Computed values

[GGA-PBE] BiCuTeSe in Pmc21: formation enthalpy = -0.2 eV atom⁻¹
[GGA-PBE] titanium oxide Ti3O5 in Cmcm: net magnetic moment μ = 0.2 Bohr magnetons per atom